Formula	Space group	Case	Method	Remark	Result	experiment
Ta-W-Mo compound Ta5W6Mo	Immm	(001) facet, 20.3 Å slab	r²SCAN	-	surface formation energy 3.14 J m⁻²	-
Y-Pd-Al compound YPd4Al3	R-3m	neutral V_Pd (14-fold site), simulation box of 32 atoms	r²SCAN	-	DOS near EF (about ±0.4 eV) 0.389 states/eV per atom	-
Ba-Pt-Cu compound Ba2PtCu	R3m	Zr_Ba (site 1 of 2), substituted fraction x = 1/14	PBEsol	-	DOS near EF (about ±0.4 eV) 0.768 states/eV per atom	-
Sc2Ir5B2Si	P4/mbm	neutral Sc-on-Ir antisite (4-fold site), 40-atom cell, from the pure elements	r2SCAN+SOC	doubtful: it includes the strain energy of another functional's geometry	E_form 1.59 eV	-
Mn-Fe compound MnFe	P-6m2	-	PBEsol	-	DOS near EF (about ±0.4 eV) 1.155 states/eV per atom	-
vanadium boride VB	Pnma	(001) facet, 6.4 Å slab	r²SCAN	-	average nearest-neighbor distance ⟨dNN⟩ 1.957 Å; separation of the film's two opposite outermost atomic planes 5.172 Å; minimum interatomic distance 1.702 Å	-
W2MoSiC4	P3m1	(11-20) surface, 4.7 Å film	mTASK	-	VBM depth below vacuum 4.06 eV	-
La-Ru-Zn compound La6Ru2Zn	C2/m	(010) facet, 7.8 Å slab	r²SCAN	-	work function 2.84 eV	-
Ag3VS3Se	R3m	-	SCAN	doubtful	electron effective mass 4.10 m_0	-
enargite-type Cu3SbS4	-	P_Sb, substituted fraction x = 1/4	r²SCAN	-	cell parameter a 7.467 Å; unit-cell parameter b 6.483 Å; unit cell dimension c 6.208 Å; average nearest-neighbor distance at the 4-coordinate dopant site 2.115 Å; volume change per atom -2.930 %	-
Cs2TeI4	I4/mmm	-	HISS	-	calculated direct band gap 2.859 eV; hole effective mass mh* harmonically averaged over directions 4.924 m_0	-
lithium tantalum bismuth oxide Li2TaBiO6	R3	-	DD-r2SCANH	-	calculated widest band gap in the vicinity of the Fermi level 3.561 eV; calculated HOMO-LUMO energy gap ΔEHL 3.561 eV	-
yttrium iron germanide YFeGe	I4/mmm	(100) facet, 8.0 Å slab	r²SCAN	-	magnetic moment 0.60 μB per atom	-
Ti-Ag-In compound TiAgIn	P6_3/mmc	(11-20) facet, 7.0 Å slab	HSE06	-	calculated VBM–CBM gap 0.00 eV	-
La-Sc-Zn compound LaSc5Zn4	P4/mmm	(101) facet, 9.8 Å slab	HSE06	-	calculated VBM–CBM gap 0.00 eV	-
V-W compound VW	Pm-3m	neutral Vac_W, simulation box of 32 atoms	HSE06	-	DOS near EF (about ±0.4 eV) 0.719 states/eV per atom	-
CaTi2IrO8	Cmmm	neutral Ir-on-Ti antisite, 24-atom cell, from the pure elements	LAK	doubtful: it includes the strain energy of another functional's geometry	E_form 6.72 eV	-
potassium silver telluride KAg3Te2	C2/m	(110) facet, 4.3 Å slab	HSE06	-	calculated direct band gap 2.593 eV	-
LaNiO3	Imma	neutral O vacancy (5-fold site), 40-atom cell	PBEsol	-	DOS near EF (about ±0.4 eV) 0.438 states/eV per atom; net magnetic moment of the simulation cell (spin only) 0.000 Bohr magnetons; maximum local spin moment 0.000 Bohr magnetons	-
Sc-Ag-Ga compound Sc2AgGa	Fm-3m	-	HSE06	-	DOS near EF (about ±0.4 eV) 0.476 states/eV per atom	-
scandium arsenide Sc2As	P4/nmm	(101) facet, 13.9 Å slab	HISS+SOC	-	work function 3.08 eV	-
Pd-Ni compound Pd5Ni2	I4/mmm	(100) facet, 5.4 Å slab	PBEsol	-	average nearest-neighbor distance ⟨dNN⟩ 2.521 Å; minimum interatomic distance 2.337 Å	-
Sr4SbTe2Cl	I4/mmm	(100) facet, 16.3 Å slab	PBEsol+D3(BJ)	-	calculated direct band gap 1.383 eV	-
calcium fluoride CaF2	Fm-3m	O_F, doped with 6.25% oxygen	PBEsol	-	calculated widest band gap in the vicinity of the Fermi level 5.444 eV; calculated HOMO-LUMO energy gap ΔEHL 0.435 eV	undoped CaF2 (fluorite, Fm-3m): band gap = 12.0 eV